La1 Ni2 Zn9 (space group I4₁/amd) / r²SCAN / energy width ΔE of the hyperbolic window: 0.00 eV / mean imaginary part of the interband dielectric function from 800 to 2500 nm: 48
C12H9Cl5FeN3P3 (space group P21/m) / r2SCAN+rVV10 / electron effective mass: 5.80 m_e
Mn1 O6 Sr1 Te1 (space group P312) / r2SCAN+U / first-order pressure coefficient of the electronic gap: 29.0 meV/GPa / computed derivative of the band gap with respect to ln V: -2.92 eV / computed volume deformation potential of the minimum direct band gap: -3.11 eV / d(log moment)/d(log volume): 0.28 / bulk modulus (K): 101 GPa
P1 Ru1 Sc1 (space group P6̄2m) / r²SCAN / interband imaginary permittivity ε″ at 0.5 eV: 7.6 / interband imaginary permittivity ε″ at 0.75 eV: 8.7 / interband imaginary permittivity ε″ at 1 eV: 11 / interband imaginary permittivity ε″ at 1.25 eV: 15 / interband imaginary permittivity ε″ at 1.5 eV: 15 / interband imaginary permittivity ε″ at 2 eV: 20
Fr4FeSbCl12 (space group P4/mmm) / r2SCAN+U+rVV10 shifted to the HSE06 gap / static refractive index n(0): 1.83 / ion-clamped dielectric constant: 3.34 / index of refraction at 589 nm: 1.97 / static electronic birefringence: 0.016 / Δn at 589 nm: 0.005 / direct absorption onset at α = 1 μm⁻¹: 2.00 eV
CeNi (space group Cmcm) / r²SCAN (remark: metallic, and in good metals electrons carry most of the heat) / bulk-to-shear modulus ratio: 3.85 / longitudinal elastic wave velocity (vl): 3.03 km s⁻¹ / shear sound velocity: 1.33 km s⁻¹ / Debye-averaged speed of sound: 1.50 km s⁻¹ / Debye temperature θD: 164 K / minimum lattice contribution to the thermal conductivity: 0.42 W m-1 K-1
Fe1 O12 Rb2 Te3 (space group R3̄m) / r²SCAN / ΔEf: -1.34 eV atom⁻¹
Co2RhS4 (space group C2/m) / r²SCAN / ΔEf: -0.48 eV atom⁻¹
Ge2 Pd1 Pt1 (space group Pmn2₁) / r²SCAN / optical reflectivity R at 450 nm: 52 % / optical reflectivity R at 550 nm: 55 % / optical reflectivity R at 633 nm: 53 % / optical reflectivity R at 650 nm: 53 %
Ag3 Au3 Mg10 (space group P6̄2m) / r²SCAN / avg. Bader charge (Mg): 1.50 e / avg. Bader charge (Ag): -2.25 e / avg. Bader charge (Au): -2.75 e
Al4 Nb5 (space group P6₃/mcm) / r²SCAN / G-modulus: 75.7 GPa / Young's modulus: 196 GPa / Poisson's ratio: 0.29 / density: 6.24 g/cm³ / bulk modulus (K): 158 GPa / AU: 0.89
K1 Mo2 O8 Yb1 (space group Pbcn) / r²SCAN / mean K Bader volume: 20.6 Å³ / mean Yb Bader volume: 11.8 Å³ / mean Mo Bader volume: 9.9 Å³ / mean O Bader volume: 15.5 Å³